low-density non-crystalline InGaZnO4 (mass density 5.24 g/cm³), O atom (neighbours Ga at 1.87 Å (which has 4 O), Ga at 1.88 Å (4 O), In at 2.20 Å (5 O)), pristine, quenched model 8 | HSE06 ΔSCF on r²SCAN geometries (remark: not checked against measurements; a learned potential made the glass) | XPS chemical shift ΔEb of the O 1s level relative to its mean in the defect-free film 0.66 eV